formula; space group; system; method; remark; degree of spin polarisation around E_F [%]; total spin magnetic moment of the cell [μB]
CoCu5Sn6; R-3, No. 148; manganese substitutional on copper (site 1 of 3), 1 out of 20; HISS; doubtful; -5.42; 9.367